Calculated properties

Task: estimate the transition-state theory on rev-vdW-DF2//r2SCAN+rVV10 (no better than guessing on published processes) result for the initial uptake of bis(ethylcyclopentadienyl)ruthenium after the inhibitor ethanol (100 Pa; a full layer wherever it stays) on bare Co(0001) versus methylated amorphous SiO2 (a model of SiOCH), with 2.8 Si-CH3 and 1.4 OH per nm² (precursor at 10 Pa) (remark: this method missed its lab check on sticking probabilities; first steps on ideal surfaces, not a film's selectivity; one patch of a glass that a learned potential made; the limits are for a further step that takes 1 s or no time; the slab may have a lower form; this approach missed its lab check on selectivity; uptake on Co(0001) is rough; uptake on SiOCH is rough).
Answer: lower limit of log_10[R_uptake(Co(0001))/R_uptake(SiOCH)] at 150 °C -12.1 and upper limit of log10 of the uptake rate on Co(0001) over that on SiOCH at 150 °C -9.2